formula, space group, system, functional, remark, result
ordered Mg0.5Zn0.5, P-6m2, "biaxial ε∥ = -0.75%, (0001) plane", DFT (r2SCAN), without LO-TO splitting, ω_max(Γ) 264 1/cm
AlRhAgPt, Pmmm, -, DFT (r2SCAN), -, DOS near EF (about ±0.2 eV) 0.699 states/eV per atom; ⟨vF⟩ 3.774 10⁵ m/s